Calculated properties

Task: estimate the r2SCAN result for Au4Hf in I4/m.
Answer: net magnetization 0.00 Bohr magnetons per atom

Task: estimate the r2SCAN result for Co4Y3 in Immm.
Answer: net magnetization 0.00 Bohr magnetons per atom